Calculated properties

Formula & System & Theory & Shortest bond length In-C [Å] & Longest bond length In-C [Å] & Shortest bond length In-Cu (to the surface) [Å] & Longest bond length In-Cu (to the surface) [Å] & Height above the adsorbate-free surface's top heavy atom [Å] \\
\hline
pristine Cu(111) & In atom (bonded to 3 C, and to 3 Cu of the surface) of intact adsorbed InCp, adsorbed at an areal density of 1.14/nm² & r2SCAN+rVV10 & 2.42 & 2.53 & 2.61 & 2.64 & 2.1 \\